First-principles data

## ZrNbCAs [P-3m1]
PET-OMat-S (machine-learned potential) results
incompressibility: 179 GPa

## HgMgS2 [Pmc21, No. 26], (010) facet, 14.0 Å thin film
SevenNet-0 (machine-learned potential) results
surface energy σ: 0.17 J m⁻²

## Cs2F6Si [Fm-3m, No. 225]
DFT (PBEsol) results
formation energy from the elements: -3.22 eV per atom
measured: formation enthalpy -2801 kJ/mol (298 K)

## CuZnP2O7 [C2], F substituting for O (site 1 of 4), 1 in 28
DFT (r2SCAN) results
remark: doubtful: the cell's symmetry or starting geometry may have kept it from a lower structure
highest spin moment of any atom: 0.599 Bohr magnetons

## Cd2Cs3Pb2Rb [Pm, No. 6], lead-site thallium (TlPb) (site 2 of 2), 1 of 8 replaced
HISS results
net spin magnetic moment per cell: 1 Bohr magnetons
highest spin moment of any atom: 0.141 Bohr magnetons

## I5LiNa4 [Immm, No. 71], (100) facet, 6.7 Å thin film
hybrid DFT (HSE06) results
ionisation energy: 6.09 eV

## AuBaBi2Pt [P21/m, No. 11]
DFT (PBEsol) results
lowest zone-center optical phonon frequency (negative if imaginary): 27.54 1/cm

## K2CdGeSe4 [I-42m], (001) surface, 16.9 Å film
DFT (PBEsol) results
electron affinity (EA): 5.34 eV